First-principles data

With HSE, we obtain for the Nb(Hf)-Zr(Hf) associate in monoclinic HfO2 a binding energy for Nb(Hf)[+1] + Zr(Hf)[0] -> (Nb(Hf)–Zr(Hf))[+1] (> 0 is attractive) of 0.01 eV, a binding energy for Nb(Hf)[0] + Zr(Hf)[0] -> (Nb(Hf)–Zr(Hf))[0] (> 0 is attractive) of 0.01 eV and a binding energy for Nb(Hf)[-1] + Zr(Hf)[0] -> (Nb(Hf)–Zr(Hf))[-1] (> 0 is attractive) of 0.03 eV.

With r²SCAN, we obtain for an isolated Ga impurity in NiPt3Si4 (P2_1/m) (remark: it replaces Si; with a chemical potential of -0.37 eV for the replaced atom) a solution energy relative to the elemental solute of -0.82 eV.